Simulation summary

Ti3AlB [Pm-3m] was studied in r2SCAN (remark: without LO-TO splitting), where its highest zone-center phonon frequency equals 712 cm⁻¹.
Within AM05, stannite SnHgCu$_{2}$S$_{4}$ is found to have a volume of 21.1 Å³ per atom.
Within r²SCAN+D3(BJ), CdPd$_{7}$ [Fm-3m, no. 225] is found to have a density of states within about 0.2 eV of the Fermi level of 1.330 states/eV per atom.
Within SevenNet-l3i5 (machine-learned potential), Mg$_{2}$Si$_{2}$PAs$_{3}$ [C2, no. 5] is found to have a volume of 23.3 Å³ per atom.
PdTa$_{3}$ [Cmmm, no. 65] was studied in PBEsol, where its lowest optical phonon at the zone centre (negative if imaginary) equals 62.08 cm⁻¹, its electron-phonon coupling constant λ equals 0.632 and its electrons' mean free path at 300 K equals 4.328 nm.
Within r2SCAN, NiCo [Pm-3m, no. 221] is found to have a formation energy of 0.12 eV per atom.
ZnAg$_{2}$GeSe$_{4}$ [I-4, no. 82] was studied in LDA, where its volume equals 23.3 Å³ per atom.
Within LDA, A15 PtCr$_{3}$ (P = 6 GPa) is found to have a density of states within about 0.2 eV of the Fermi level of 1.387 states/eV per atom.